DFT results

Within DD-PBE0 on HSE06 geometries, a Si-on-C antisite defect complexed with As incorporated on the Si sublattice in 4H-carborundum (4H polytype, charge 0, spin 1/2, on the hexagonal site of C and the quasi-cubic site of Si, about Cs symmetry, nucleus: C with 4 Si at 1.88 to 1.89 Å, 5.25 Å from the atom with the most spin) (remark: this charge is never the stable one) is found to have an isotropic ¹³C hyperfine coupling constant of 11.7 MHz, a dipolar ¹³C hyperfine coupling constant T (A∥ = a_iso + 2T) of 0.18 MHz and a N↑ − N↓ in the atom's Voronoi cell of 0.003 electrons.